First-principles data

We ran HSE06+D3 on HfMoSb4 (space group Cm) and found that its calculated bandgap is 0.00 eV.
We ran r2SCAN on the (310) surface of Zn31SnO16Se16 (space group C2) and found that its surface energy is 0.58 J/m^2.
When chalcopyrite beryllium silicon nitride(110) surface (space group No. 122) is calculated with r2SCAN, the valence band maximum below the vacuum level is 6.37 eV.
When scheelite-type YVO4 (space group I41/a) is calculated with r2SCAN, the sulfidation energy with H2S is 0.38 eV per H₂S.